Computed values

An In atom (neighbours O at 2.10, 2.11, 2.14 and 2.14 Å; nearest metal In at 2.93 Å; 1.91 Å from the defect) at an O vacancy (charge +1; the missing O was bonded to 2 In and 1 Zn; nearest metals In at 1.9 Å, In at 1.9 Å, Zn at 2.9 Å, Zn at 3.4 Å and Ga at 3.6 Å) in InGaZnO$_{4}$ in the amorphous state was studied in HSE06 on r2SCAN geometries (remark: a learned potential made the glass; this form is never the stable one in HSE06), where its local s spin magnetization inside the PAW sphere equals 0.046 electrons, its atomic p spin population (PAW sphere) equals 0.078 electrons and its on-site d spin population (PAW sphere) equals 0.015 electrons.
An In atom (with a share of the trapped electrons; neighbours O at 2.16, 2.17 and 2.20 Å; nearest metal In at 3.33 Å; 1.71 Å from the defect) at an O vacancy (charge 0; the missing O was bonded to 3 In; nearest metals In at 1.7 Å, In at 1.8 Å, In at 2.8 Å, In at 3.3 Å and In at 3.7 Å) in amorphous In-Zn oxide (In:Zn = 2:1) was studied in r2SCAN ΔSCF (remark: not checked against measurements; a learned potential made the glass), where its XPS chemical shift ΔE$_{b}$ of the In 3d level relative to its mean in the defect-free film equals -0.24 eV.